{"compound": "beta-Ga₂O₃", "system": "iridium incorporated on the gallium sublattice, charge +1, spin 1/2, on the Ga site with 6 O at a mean 2.00 Å, about Cs symmetry, nucleus: Ga with 4 O at 1.82 to 1.91 Å, 3.36 Å from the atom with the most spin", "method": "DFT-HSE06", "remark": "the isotropic part lacks core polarization", "principal ⁶⁹Ga hyperfine value (smallest in size) [MHz]": 27.5, "principal ⁶⁹Ga hyperfine value (middle in size) [MHz]": 27.8, "principal ⁶⁹Ga hyperfine value (largest in size) [MHz]": 37.0}
{"compound": "GaN", "system": "complex of fluorine incorporated on the nitrogen sublattice and manganese incorporated on the gallium sublattice, charge +2, spin 2, about Cs symmetry, nucleus: Ga with 4 N at 1.93 to 1.97 Å, 3.02 Å from the atom with the most spin, mean of 2 alike", "method": "DFT-HSE06", "remark": "the isotropic part lacks core polarization", "principal ⁶⁹Ga hyperfine value (smallest in size) [MHz]": 10.9, "principal ⁶⁹Ga hyperfine value (middle in size) [MHz]": 11.7, "principal ⁶⁹Ga hyperfine value (largest in size) [MHz]": 14.7}